DFT results

compound & method & remark & result \\
\hline
isolated Rh adatom on Mg(0001) & transition-state theory on PBEsol with r2SCAN+rVV10's prefactor & the same calculation in r2SCAN+rVV10 missed its lab check on barriers & rate per path of hopping in the easiest direction (25 °C) 1.7e+09 s⁻¹; rate per path of hopping in the easiest direction (100 °C) 7.4e+09 s⁻¹; rate per path of hopping in the easiest direction (250 °C) 4e+10 s⁻¹; rate per path of hopping in the easiest direction (400 °C) 1e+11 s⁻¹ \\
a single B adatom on Pt(111) & transition-state theory on r2SCAN+rVV10 & this method missed its lab check on barriers; the program warned about an electronic state & rate per path of hopping in the easiest direction (25 °C) 11000 s⁻¹; rate per path of hopping in the easiest direction (100 °C) 730000 s⁻¹; rate per path of hopping in the easiest direction (250 °C) 8.4e+07 s⁻¹; rate per path of hopping in the easiest direction (400 °C) 1.2e+09 s⁻¹ \\
lone rhodium adatom on monolayer WS2 & transition-state theory on HSE06//r2SCAN+rVV10 with r2SCAN+rVV10's prefactor & the same calculation in r2SCAN+rVV10 missed its lab check on barriers & rate per path of hopping in the easiest direction (25 °C) 120 s⁻¹; rate per path of hopping in the easiest direction (100 °C) 17000 s⁻¹; rate per path of hopping in the easiest direction (250 °C) 4.9e+06 s⁻¹; rate per path of hopping in the easiest direction (400 °C) 1.1e+08 s⁻¹ \\
isolated Mo adatom on Ti(0001) & transition-state theory on r2SCAN+rVV10 with PBEsol's prefactor & this method missed its lab check on barriers; functionals disagree on its spin; only a scale, as the barrier is under 3 kT & rate per path of hopping in the easiest direction (25 °C) 2.5e+11 s⁻¹ \\
one Pt adatom on strained Co(0001) (εxx = εyy = +1.5%) & transition-state theory on r2SCAN+rVV10 with RPBE's prefactor & not checked against measurements; only a scale, as the barrier is under 3 kT & rate per path of hopping in the easiest direction (100 °C) 8.4e+10 s⁻¹; rate per path of hopping in the easiest direction (250 °C) 2e+11 s⁻¹; rate per path of hopping in the easiest direction (400 °C) 3.1e+11 s⁻¹ \\
lone yttrium adatom on monolayer MoTe2 & transition-state theory on HSE06//r2SCAN+rVV10 with r2SCAN+rVV10's prefactor & the same calculation in r2SCAN+rVV10 missed its lab check on barriers & rate per path of hopping in the easiest direction (25 °C) 6.2e+08 s⁻¹; rate per path of hopping in the easiest direction (100 °C) 3.3e+09 s⁻¹; rate per path of hopping in the easiest direction (250 °C) 2.2e+10 s⁻¹; rate per path of hopping in the easiest direction (400 °C) 6.4e+10 s⁻¹ \\
single Zr adatom on bare CoSi2(111), ending in a Si-Co-Si trilayer & transition-state theory on rev-vdW-DF2 with r2SCAN+rVV10's prefactor & the same calculation in r2SCAN+rVV10 missed its lab check on barriers & rate per path of hopping in the easiest direction (25 °C) 4.8e-13 s⁻¹; rate per path of hopping in the easiest direction (100 °C) 5.1e-08 s⁻¹; rate per path of hopping in the easiest direction (250 °C) 0.028 s⁻¹; rate per path of hopping in the easiest direction (400 °C) 42 s⁻¹ \\
a single Al adatom on Cu(110) under 3% of biaxial tension & transition-state theory on PBEsol with r2SCAN+rVV10's prefactor & not checked against measurements; the adatom is metastable, as it's lower once it enters or rearranges the surface & rate per path of hopping in the easiest direction (25 °C) 4.4e+09 s⁻¹; rate per path of hopping in the easiest direction (100 °C) 1.7e+10 s⁻¹; rate per path of hopping in the easiest direction (250 °C) 7.5e+10 s⁻¹ \\
a single Sb adatom on Re(0001) & transition-state theory on PBEsol with r2SCAN+rVV10's prefactor & the same calculation in r2SCAN+rVV10 missed its lab check on barriers; only a scale, as the barrier is under 3 kT & rate per path of hopping in the easiest direction (250 °C) 9.7e+10 s⁻¹; rate per path of hopping in the easiest direction (400 °C) 1.7e+11 s⁻¹ \\
a single Si adatom on V(110) & transition-state theory on PBEsol & the same calculation in r2SCAN+rVV10 missed its lab check on barriers & rate per path of hopping in the easiest direction (25 °C) 1.1e+09 s⁻¹; rate per path of hopping in the easiest direction (100 °C) 6e+09 s⁻¹; rate per path of hopping in the easiest direction (250 °C) 4.2e+10 s⁻¹; rate per path of hopping in the easiest direction (400 °C) 1.2e+11 s⁻¹ \\
isolated Sb adatom on clean β-Si3N4(0001) & transition-state theory on rev-vdW-DF2 with r2SCAN+rVV10's prefactor & the same calculation in r2SCAN+rVV10 missed its lab check on barriers; the surface is metastable, as it has a lower form & rate per path of hopping in the easiest direction (25 °C) 1.4e-11 s⁻¹; rate per path of hopping in the easiest direction (100 °C) 7.9e-07 s⁻¹; rate per path of hopping in the easiest direction (250 °C) 0.21 s⁻¹; rate per path of hopping in the easiest direction (400 °C) 210 s⁻¹ \\
one Ni adatom on strained W(110) (εxx = εyy = +1.5%) & transition-state theory on r2SCAN+rVV10 & not checked against measurements & rate per path of hopping in the easiest direction (25 °C) 5300 s⁻¹; rate per path of hopping in the easiest direction (100 °C) 240000 s⁻¹; rate per path of hopping in the easiest direction (250 °C) 1.8e+07 s⁻¹; rate per path of hopping in the easiest direction (400 °C) 2e+08 s⁻¹ \\
one Cu adatom on strained Ag(111) (εxx = εyy = +1.5%) & transition-state theory on RPBE with r2SCAN+rVV10's prefactor & not checked against measurements; only a scale, as the barrier is under 3 kT & rate per path of hopping in the easiest direction (25 °C) 1.2e+11 s⁻¹; rate per path of hopping in the easiest direction (100 °C) 2.1e+11 s⁻¹; rate per path of hopping in the easiest direction (250 °C) 4e+11 s⁻¹; rate per path of hopping in the easiest direction (400 °C) 5.8e+11 s⁻¹ \\
single F adatom on clean NiAl(110) & transition-state theory on r2SCAN+rVV10 & this method missed its lab check on barriers & rate per path of hopping in the easiest direction (25 °C) 7.5e+10 s⁻¹ \\
Zn/α-Al2O3(0001) (single adatom, clean surface) & transition-state theory on r2SCAN+rVV10 & this method missed its lab check on barriers & rate per path of hopping in the easiest direction (25 °C) 9.5e+10 s⁻¹ \\
a single Al adatom on Zn(0001) & transition-state theory on PBEsol with r2SCAN+rVV10's prefactor & the same calculation in r2SCAN+rVV10 missed its lab check on barriers; only a scale, as the barrier is under 3 kT & rate per path of hopping in the easiest direction (25 °C) 7.3e+11 s⁻¹; rate per path of hopping in the easiest direction (100 °C) 9.5e+11 s⁻¹; rate per path of hopping in the easiest direction (250 °C) 1.3e+12 s⁻¹; rate per path of hopping in the easiest direction (400 °C) 1.5e+12 s⁻¹ \\
isolated In adatom on the clean, Ti-terminated TiN(111) surface & transition-state theory on rev-vdW-DF2 & the same calculation in r2SCAN+rVV10 missed its lab check on barriers; the search for paths was incomplete; the program warned about an electronic state & rate per path of hopping in the easiest direction (25 °C) 4.2e+10 s⁻¹ \\